Computed values

- RuGaO4, slab cut parallel to the (001) plane, about 8 Å thick ({101} on the underlying tetragonal axes), with S for the outermost O: PBEsol density of states within about 0.2 eV of the Fermi energy 0.415 states/eV per atom
- Ag4AlGa [P321, trigonal]: r²SCAN-L (remark: doubtful: it includes the strain energy of another functional's geometry) mixing energy relative to Ag2Al and Ag2Ga in the P-62m structure 2.214 meV/atom
- Y2Sc3AlN6 [C2, monoclinic], Mg_Sc defect (site 2 of 3), 1 in 12: r²SCAN calculated largest eigenvalue gap in the neighborhood of the Fermi level 1.010 eV, calculated HOMO-LUMO gap 0.000 eV
- SiTe2 [C2/c, monoclinic]: rev-vdW-DF2 volume 33.5 Å³ per atom
- ScIn4N5 [I4/m, tetragonal]: HSE06 calculated E_gap 1.63 eV
- MnGa4 [R-3m, rhombohedral], Ti_Ga defect, 1 in 24: PBEsol lattice parameter a 7.811 angstrom, unit-cell edge length c 4.780 angstrom, mean dopant-site bond length (CN = 2) 2.499 angstrom, change in average atomic volume 0.454 %
- Fr2VOF5 [I4mm, tetragonal], S_O defect, 1 in 4: PBEsol (remark: doubtful: the cell isn't fully relaxed) substitution energy E_sub 2.83 eV
- (1 0 0) ZrNbGa surface [P4/nmm, tetragonal], 5.7 Å film: GAM (remark: doubtful: it includes the strain energy of another functional's geometry) surface formation energy 2.47 J/m^2
- NaLiTiTeO6 [R3, rhombohedral]: rMS-RPBEl (remark: doubtful) electron effective mass m* 1.19 mₑ
- Cd2SSe [Cm, monoclinic], neutral Vac_Cd defect (site 3 of 4), 32-atom cell: r²SCAN calculated largest eigenvalue gap in the neighborhood of the Fermi level 1.395 eV, calculated HOMO-LUMO gap 0.000 eV
- Sr2LuBiO6 [R-3], W substituting for Bi, 1 in 4: N12 substitution energy E_sub -4.64 eV
- InAl5AsSb5 [P3m1], Ge substituting for Al (site 1 of 5), 1 in 20: HSE06 (remark: doubtful) total magnetization of the cell 0.000 μB, maximum spin magnetic moment on a single atom 0.000 μB
- In4AlP3SbAs [Cm]: HSE06 formation energy -0.34 eV per atom
- LiYF4 [I41/a], (001) surface, 8.0 Å film: MGGAC electron affinity 1.23 eV
- Ca5As4P4 [C2/m], (010) surface, 12.1 Å film: PBEsol surface formation energy 0.63 J/m^2
- Ti2PtAgAl2 [P-6m2], (11-20) surface, 4.4 Å film: r²SCAN density of states within about 0.2 eV of the Fermi energy 1.254 states/eV per atom
- MgCd5SeTe5 [Pm, monoclinic]: HSE06 calculated largest eigenvalue gap in the neighborhood of the Fermi level 1.600 eV, calculated HOMO-LUMO gap 1.600 eV
- Rh3PtAl4 [P4/mmm]: r²SCAN formation energy -1.11 eV per atom
- InAl5P6 [C222], neutral Al vacancy (site 2 of 3), 24-atom cell, from the pure elements: revTPSS (remark: doubtful: it includes the strain energy of another functional's geometry) energy of formation 3.87 eV
- KBa2BiO [P2/m, monoclinic]: r²SCAN lattice parameter a 5.328 angstrom, unit cell dimension b 5.438 angstrom, unit-cell edge length c 5.436 angstrom
- Ca2AlO4 [I4/mmm, tetragonal], neutral Vac_O defect (next to 2 Al), 35-atom cell, from the pure elements: HSE06 (remark: doubtful: it includes the strain energy of another functional's geometry) energy of formation -2.13 eV
- Ti5Ru6As, slab cut parallel to the (001) plane, about 13 Å thick (on the ordered crystal's own axes), with Hf for the outermost Ti: HSE12s calculated E_gap 0.00 eV
- Sr2CuNi3Sb4 [C222], Pt substituting for Ni (5-fold site), 1 in 9: PBEsol substitution energy E_sub -0.48 eV
- NbAu [P4/mmm], (110) surface, 12.0 Å film: r²SCAN density of states within about 0.2 eV of the Fermi energy 0.854 states/eV per atom
- MgZn7S7Se [P3m1, trigonal], N_S defect (site 6 of 7), 1 in 21: r²SCAN lattice parameter a 3.824 angstrom, unit-cell edge length c 25.16 angstrom, mean dopant-site bond length (CN = 4) 1.975 angstrom, change in average atomic volume -2.015 %
- YGa2 [P6/mmm]: PBEsol density of states within about 0.4 eV of the Fermi energy 0.441 states/eV per atom, polycrystalline shear modulus in the Voigt-Reuss-Hill approximation 60.40 GPa, VRH Young's modulus 145.4 GPa, C11 191.6 GPa, C12 58.06 GPa, C13 42.34 GPa
- Ge2Si3 [Imma, orthorhombic], Ga_Si defect (site 1 of 3), 16.7% Ga: r²SCAN lattice parameter a 3.902 angstrom, unit cell dimension b 3.889 angstrom, unit-cell edge length c 28.26 angstrom, mean dopant-site bond length (CN = 4) 2.462 angstrom, change in average atomic volume 1.672 %
- In2Ge2O7 [Fd-3m, cubic], S_O defect (2-fold site), 1 in 28: r²SCAN calculated largest eigenvalue gap in the neighborhood of the Fermi level 1.306 eV, calculated HOMO-LUMO gap 1.306 eV [experimental value: undoped In2Ge2O7 (C2/m): band gap 4.43 eV]
- (1 0 1) Ba3In2O4S2 surface [I4/mmm, tetragonal], 12.7 Å film: HSE06 E_vac − E_VBM 5.17 eV
- Cs2AgPbCl6 [I4/mmm, tetragonal]: r²SCAN+SOC density of states within about 0.4 eV of the Fermi energy 0.149 states/eV per atom
- YNiAl2 [Cmcm, orthorhombic]: PBEsol Debye temperature (elastic) 449.4 K
- ZrSn2S4Se2 [C2/m], sheet, 1 layer: r²SCAN+D3(BJ) formation energy -0.85 eV per atom